We ran r²SCAN ΔSCF on r²SCAN+rVV10 geometries on an In atom (in C2H6In; bonded to 2 C, and to O and Ge of the surface) of reacted InMe3 (split into C2H6In (on Ge and O) and CH3 (on Si)) on dimer-reconstructed Si₀.₅Ge₀.₅(100) bearing OH on Si and H on Ge in all dimers, in an alternating left-right pattern along the row (coverage 0.82 × 10¹⁴ cm⁻²) (remark: its lab check passed, but had no case like this; one random arrangement of the alloy; its calibration, in a metal, may not carry over; other products may be lower) and found that its In 3d5/2 XPS binding energy referred to the vacuum level of the surface before adsorption and calibrated to a single measured peak is 448.82 eV.
We ran PBE0-D3(BJ)//ωB97X-D3(BJ) on dissociative electron capture by TeO₂(OH) in the gas phase giving TeO₂ + OH⁻ (remark: not checked against measurements) and found that its thermodynamic threshold (T = 0 K) is 0.09 eV.
We ran r²SCAN on a Ga atom (with a share of the trapped electrons; neighbours O at 1.94, 1.96, 2.00 and 2.28 Å; nearest metal Ga at 2.54 Å; 1.53 Å from the defect) at an O vacancy (charge 0; the missing O was bonded to 3 Ga; nearest metals Ga at 1.5 Å, Ga at 1.7 Å, Ga at 2.0 Å, Ga at 2.8 Å and Ga at 3.1 Å) in amorphous Ga2O3 (remark: not checked against measurements; a learned potential made the glass; with the core hole its sign may differ) and found that its initial-state gallium 1s core-electron binding energy minus its mean value in the film without defects is 0.20 eV and its initial-state Ga 1s core-level binding energy shift relative to the same atom in the defect-free structure is 0.20 eV.
We ran transition-state theory on RPBE//r²SCAN+rVV10 on the reaction O-H* + AlCl3 → O-AlCl2* + HCl (first ligand exchange) on α-cristobalite SiO₂(101) with 4.9 Q3 silanols (single Si-OH) per nm² (1.63 nm² supercell) (remark: r2SCAN+rVV10 missed its lab check on barriers; a lower path may exist) and found that its log₁₀ of the first-order rate constant for reaction from the adsorbed state, in s⁻¹, at 100 °C is 2.1, its log₁₀ of the first-order rate constant for reaction from the adsorbed state, in s⁻¹, at 200 °C is 4.2, its log₁₀ of the first-order rate constant for reaction from the adsorbed state, in s⁻¹, at 300 °C is 5.6 and its log₁₀ of the first-order rate constant for reaction from the adsorbed state, in s⁻¹, at 400 °C is 6.5.
We ran HSE06 (partly with r²SCAN force constants) + T-matrix and Boltzmann transport on an Al atom occupying a B lattice site (Al_B) in c-boron phosphide (defect conc. 1E20/cm³, charge 0) (remark: the same calculation in r2SCAN missed its lab check) and found that its lattice thermal conductivity at 300 K with defect scattering from the mass difference only is 402 W/m·K and its κ_lat at 300 K with the defect modeled as a pure force-constant perturbation is 280 W/m·K.
We ran HSE on chlorine incorporated in place of oxygen in an amorphous oxide of In, Ga and Zn in the atomic ratio 1:3:6 (at EF = E_CBM, against ½Cl₂ and ½O₂) (remark: a learned potential made the glass; not checked against measurements) and found that its SD of E_form over sites (charge state +1) is 0.73 eV.
We ran r²SCAN+rVV10 on single Bi atom on freestanding monolayer h-BN with a tetravacancy (one N and its three nearest neighbours missing) (adsorption site, 68-atom periodic sheet) and found that its highest occupied eigenvalue aligned to the electrostatic vacuum potential on the atom's side is -5.70 eV and its LUMO level, with the atom-side vacuum level as zero is -4.90 eV.
We ran LDA on r²SCAN+rVV10 geometries on a freestanding ZrO₂ membrane with (-111) faces and 5 cation layers, derived from the monoclinic P21/c polymorph (with 4 adsorbed HF per face in a 44 Å² surface unit cell) (remark: not checked against measurements; sensitive to the arrangement of H) and found that its unsigned vacuum potential jump ΔV_vac between opposite faces is 0.00 eV.
We ran r²SCAN+rVV10//rev-vdW-DF2 on the step in which adsorbed WBr₅ and adsorbed SiCl₃ react to give adsorbed WBr₄ and adsorbed SiBrCl₃ on Si-terminated tetragonal WSi₂(112) (remark: the same calculation in rev-vdW-DF2 missed its lab check; further bonds break past the saddle) and found that its ETS − EIS, with the reactants adsorbed separately as the initial state is 1.32 eV.
We ran transition-state theory on rev-vdW-DF2//r²SCAN+rVV10 on the reaction N-H* + SiH2I2 → N-SiH2I* + HI on NH₂/NH-terminated amorphous Si₃N₄ (4.3 NH₂/nm², 4.3 NH/nm²) (surface cell area 1.16 nm², p = 10 Pa) (remark: this method missed its lab check on sticking probabilities; its edge-sharing tetrahedra may be unusually reactive; one patch of a glass that a learned potential made; the adsorbed by-product has given its proton to another atom; the adsorbed molecule has a nearly broken bond; the slab has a lower form) and found that its log₁₀ of the net reaction rate per surface site (s⁻¹) at 150 °C, side reactions ignored is 2.8, its log₁₀ of the net reaction rate per surface site (s⁻¹) at 250 °C, side reactions ignored is 1.9, its log₁₀ of the net reaction rate per surface site (s⁻¹) at 350 °C, side reactions ignored is 1.3 and its log₁₀ of the net reaction rate per surface site (s⁻¹) at 450 °C, side reactions ignored is 0.8.
When Mo(CO)6 adsorbed on a full inhibitor layer of benzenethiol (bound by PhSH → C6H5* + S* + ½ H2; 2.0 per nm²), less one molecule per cell, on bare W(110) (1.48 nm² cell) is calculated with transition-state theory on r²SCAN+rVV10 (remark: not checked against measurements; with estimated vibrations), the log10 of the molecular desorption rate constant in s⁻¹ at 150 °C is 11.5.
We ran scalar-relativistic ωB97M-V on the silicon–manganese neutral-atom pair in isolation (lowest state identified, atoms colliding head-on, vs. initial relative kinetic energy) (remark: not checked against measurements) and found that its r_min(E = 1 eV) is 1.760 Å, its r_min(E = 3 eV) is 1.633 Å, its r_min(E = 10 eV) is 1.397 Å, its r_min(E = 30 eV) is 1.154 Å, its r_min(E = 100 eV) is 0.898 Å and its r_min(E = 300 eV) is 0.674 Å.
When the reaction Cu(iPr-amd)* + O* → Cu* + CH3CH(CH3)NC(CH3)(O)NCH(CH3)CH3* on Cu(111) (iPr-amd: N,N'-diisopropylacetamidinate) is calculated with harmonic transition-state theory on rev-vdW-DF2 (remark: this method missed its lab check on barriers), the log10 of the site-normalized forward rate constant in s⁻¹ at unit coverages, 200 °C is -5.0, the log10 of the site-normalized forward rate constant in s⁻¹ at unit coverages, 300 °C is -2.0, the log10 of the site-normalized forward rate constant in s⁻¹ at unit coverages, 400 °C is 0.1 and the log₁₀(k_−1/s⁻¹), reverse step, per site with θ = 1 for each reacting adsorbate, T = 300 °C is 11.7.
When a recoiling Si atom in Si (Fd-3m) (bonded to 4 Si, 144-atom cell at 0 K, kicked along [0.03 -1 0.37], 43° from pointing at a bonded neighbour, on a line that passes 1.2 Å from the Si atom 4.3 Å ahead) is calculated with r²SCAN molecular dynamics, the greatest distance of the primary recoil atom from its original site for an initial kinetic energy of 17.2 eV is 4.69 Å.
We ran PBEsol on HSE06 geometries on a C atom occupying an O lattice site (C_O) in alpha-alumina (#167) (charge +3, spin 1/2, about C1 symmetry, nucleus: Al with 5 O at 1.76 to 2.07 Å and 1 C at 2.16 Å, 2.16 Å from the atom with the most spin) (remark: the isotropic part lacks core polarization) and found that its ²⁷Al isotropic hyperfine coupling constant is 38.6 MHz and its ²⁷Al dipolar hyperfine coupling b (A∥ = a_iso + 2b) is 4.95 MHz.
When the aqueous cleavage of the Si-N bond of Si(CH3)(OH)2-NHSiH3 (a cluster model of SiCN) by H3PO4 (3 further explicit waters, etchant at 1 mol/L, associative path) is calculated with ωB97M-V/SMD//B3LYP-D4 (remark: this method missed its lab check), the free energy of the pre-reaction complex with respect to the isolated reactants at 25 °C is 20.7 kJ/mol, the G(TS1) − G(separated reactants) for Si–O formation at 25 °C is 43.7 kJ/mol, the Gibbs free energy of the intermediate (adduct) relative to the separated reactants at 25 °C is 9.7 kJ/mol, the Gibbs free energy of TS2 (Si–N bond cleavage) relative to the separated reactants at 25 °C is 11.1 kJ/mol and the product-complex free energy at 25 °C, referenced to the free reactants is -34.6 kJ/mol.
We ran LAK on r²SCAN geometries on an O atom (bonded to 1 Ga and 2 Zn; to 1 Ga and 3 Zn without the defect; 2.94 Å from the defect) at an O vacancy (charge 0; the missing O was bonded to 2 Ga and 2 Zn; nearest metals Zn at 1.6 Å, Ga at 1.6 Å, Zn at 2.2 Å, Ga at 2.3 Å and Ga at 3.2 Å) in amorphous gallium-zinc oxide (5:1 Ga:Zn) (remark: such values missed their lab check; a learned potential made the glass) and found that its electric quadrupole coupling constant C_Q of the O-17 nucleus is 4.03 MHz.
We ran non-spin-polarized r²SCAN+rVV10//rev-vdW-DF2 in VASP on SiClF* → SiF* + Cl* on NiSi(010) (remark: the same calculation in rev-vdW-DF2 missed its lab check; these minima needn't be the lowest) and found that its ETS − E_min, with min the local minimum just before the transition state is 0.065 eV and its reverse barrier from the local minimum just after the transition state is 0.465 eV.
When Mo on Ta's site in Ta2N (P-31m) is calculated with r²SCAN (remark: not checked against measurements), the solution energy of Mo relative to bulk Mo and bulk Ta is 1.07 eV.
When the reaction Hf(NMe2)4 → C8H23HfN4* + H* (by C-H scission; Hf(NMe2)4 = tetrakis(dimethylamido)hafnium) at a full inhibitor layer of ethanol (bound by EtOH → C2H5O* + ½ H2; 5.9 per nm²) on bare Mo(110) (1.54 nm² cell) is calculated with optB88-vdW//r²SCAN+rVV10 (remark: not checked against measurements), the reaction energy from the separated reactants to the adsorbed products is 0.24 eV.
When an O atom (bonded to 1 In, 1 Ga and 1 Zn; to 2 In and 1 Zn without the defect; 2.55 Å from the defect) at interstitial H (charge -1; as H on metal; nearest metals In at 1.8 Å, In at 2.0 Å, Ga at 2.7 Å, Zn at 2.7 Å and Zn at 3.0 Å) in a-InGaZnO₄ is calculated with LAK on r²SCAN geometries (remark: such values missed their lab check; a learned potential made the glass; usually not the lowest form at this charge; includes a lasting rearrangement of the glass), the electric quadrupole coupling constant C_Q of the O-17 nucleus is 2.11 MHz.
We ran PBE0-D3(BJ)//ωB97X-D3(BJ) on the gas-phase dissociative electron attachment e⁻ + Si(NH2)(NMe2)3 → Si(NMe2)3 + NH2⁻ (remark: not checked against measurements) and found that its thermodynamic threshold (T = 0 K) is 3.99 eV.
We ran HSE06+D3(BJ)//r²SCAN+rVV10 on Sn_4 cluster supported on a WSe₂ monolayer (lowest-energy geometry found, no chemical reaction with the support) (remark: the same calculation in r2SCAN+rVV10 missed its lab check; the flat form isn't level) and found that its binding energy per atom relative to isolated adatoms (positive = bound) is 1.46 eV, its mean adsorption energy per atom relative to free atoms (positive = exothermic) is 2.67 eV and its fragmentation energy, N → 2 + 2 atoms, both fragments adsorbed is 2.44 eV.
We ran rev-vdW-DF2 on the reaction Ru(C6H6)(chd)* → Ru(cyclo[CCHCHCHCHCH])(chd)* + H* on Ru(0001) precovered with 2.5 CN per nm² (1.59 nm² cell, chd: 1,3-cyclohexadiene) (remark: this method missed its lab check on clean surfaces' barriers; the clean surface's cell may differ in width) and found that its difference in gas-referenced transition-state energy between the covered and clean surfaces (covered − clean) is -0.26 eV.